Calculated properties

Task: estimate the DFT (r2SCAN) result for Li7CoN4 (P42/nmc).
Answer: energy separation between the two highest valence bands 0.43 eV

Task: estimate the DFT (r2SCAN) result for BaMgAsH (P3m1).
Answer: energy separation between the two highest valence bands 0.26 eV

Q: What does DFT (r2SCAN) give for LiCa3P2H (Pnma)?
A: The energy separation between the two highest valence bands is 0.00 eV.

Task: estimate the r2SCAN+rVV10 result for Cs3GaTe3 (C2/m).
Answer: energy separation between the two highest valence bands 0.04 eV

Task: estimate the DFT (r2SCAN) result for ErZnAsO (P4/nmm).
Answer: energy separation between the two highest valence bands 0.00 eV

Q: What does r2SCAN+rVV10 give for RbKAgBr3 (P21/m)?
A: The energy separation between the two highest valence bands is 0.00 eV.

Task: estimate the DFT (r2SCAN) result for Sr2CeThN4 (P2/m).
Answer: energy separation between the two highest valence bands 0.00 eV

Q: What does DFT (r2SCAN) give for Rb4CaU3O12 (Im-3m)?
A: The energy separation between the two highest valence bands is 0.00 eV.

Task: estimate the DFT (r2SCAN) result for Ba2InAlO5 (P63/mmc).
Answer: energy separation between the two highest valence bands 0.00 eV

Q: What does r2SCAN+rVV10 give for Cs2MgZn2S4 (C2/m)?
A: The energy separation between the two highest valence bands is 0.00 eV.

Task: estimate the DFT (r2SCAN) result for RbY2CuS4 (Cmcm).
Answer: energy separation between the two highest valence bands 0.04 eV

Task: estimate the r2SCAN+rVV10 result for Fr2Li2P2S6 (C2/m).
Answer: energy separation between the two highest valence bands 0.21 eV

Task: estimate the r2SCAN+rVV10 result for C16H12N2O3 (P-1).
Answer: energy separation between the two highest valence bands 0.05 eV

Task: estimate the r2SCAN+rVV10 result for K2Na2ZnAs2 (R-3m).
Answer: energy separation between the two highest valence bands 0.00 eV

Q: What does r2SCAN+rVV10 give for ordered FrI0.5Br0.5 (R-3m)?
A: The energy separation between the two highest valence bands is 0.00 eV.

Q: What does DFT (r2SCAN) give for Fr2Zr(PO4)2 (P-3m1)?
A: The energy separation between the two highest valence bands is 0.00 eV.

Task: estimate the DFT (r2SCAN) result for Li5AlSi2O8 (C2).
Answer: energy separation between the two highest valence bands 0.15 eV

Q: What does DFT (r2SCAN) give for wolframite-type ScTaO4?
A: The energy separation between the two highest valence bands is 0.01 eV.

Task: estimate the DFT (r2SCAN) result for Sr2Ac3PaN6 (C2/m).
Answer: energy separation between the two highest valence bands 0.23 eV

Task: estimate the DFT (r2SCAN) result for AgMgAsO4 (I-4).
Answer: energy separation between the two highest valence bands 0.44 eV

Q: What does r2SCAN+rVV10 give for C13H11ClO4 (P-1)?
A: The energy separation between the two highest valence bands is 0.00 eV.

Task: estimate the DFT (r2SCAN) result for NaBiCdO4 (Imma).
Answer: energy separation between the two highest valence bands 0.05 eV

Task: estimate the DFT (r2SCAN) result for Ra3SiO5 (I4/mcm).
Answer: energy separation between the two highest valence bands 0.00 eV

Q: What does DFT (r2SCAN) give for CaGa2P2 (R-3m)?
A: The energy separation between the two highest valence bands is 1.50 eV.